First-principles data

Formula; Case; Method; Result
intermediate in the aqueous cleavage of the Si-C bond of SiF3-CH2OH (a cluster model of a low-k film, as made or after a plasma) by HF; "3 further explicit waters, etchant at 1 mol/L, associative path; at this point: adduct"; B3LYP-D4/C-PCM; Si-C distance (bond to the leaving group) 1.890 Å
intermediate in the aqueous cleavage of the Si-C bond of Si(OSiH3)(OH)2-CH3 (a cluster model of a low-k organosilicate) by two HF; "3 further explicit waters, etchant at 1 mol/L, its parts already together, associative path; at this point: adduct"; B3LYP-D4/C-PCM; "Si-C distance (bond to the leaving group) 1.868 Å; Si-F distance (new bond) 1.742 Å; angle between the new bond and the bond to the leaving group 94 degrees"
the third transition state in the aqueous cleavage of the Si-C bond of SiF3-C6H5 (a cluster model of a low-k film, as made or after a plasma) by HF2⁻; "3 further explicit waters, etchant at 1 mol/L, associative path; at this point: Si-C breaks and H transfer"; B3LYP-D4/C-PCM; "Si-C distance (bond to the leaving group) 2.137 Å; magnitude of the imaginary frequency 1252 cm-1"
intermediate of the gas-phase ligand exchange Pt(CH3)2(cod) + SiH2Cl2 → PtH(CH3)(cod) + SiHCl2CH3; "singlet, whose only reacting bonds are the old Pt-C and the new Pt-H; cod: 1,5-cyclooctadiene"; ωB97X-D3(BJ); "Si-C distance (bond that the reaction forms) 2.93 Å; Si-C Mayer bond order (bond that the reaction forms) 0.07"
the transition state of the gas-phase ligand exchange SiH(CH3)3 + Si(CH3)3(N(CH3)2) → SiH(CH3)2(N(CH3)2) + Si(CH3)4; singlet path; ωB97X-D3(BJ); "Si-C distance (breaking bond) 2.43 Å; Si-C Mayer bond order (breaking bond) 0.37; Si-N distance (breaking bond) 1.90 Å; Si-N Mayer bond order (breaking bond) 0.67; Si-N distance (forming bond) 1.87 Å; Si-N Mayer bond order (forming bond) 0.75"